Calculations on one impact of a neutral 25 eV Ar atom on α-quartz SiO2(0001) slab carrying 9.7 geminal silanols per nm², onto which 2.8 HCl per nm² were placed (normal incidence, aimed 0.1 Å from the highest Si atom, on a line passing 1.83 Å from H 1.2 Å above the top and 1.46 Å from H 0.7 Å above the top, slab at 0 K, depth measured below the host's highest atom, negative above it) with r2SCAN molecular dynamics (remark: the total energy wasn't well conserved; one trajectory, not a mean) yield an increase in potential energy at t = 291.1 fs of 10.95 eV and an increase in potential energy at t = 413.3 fs of 9.54 eV.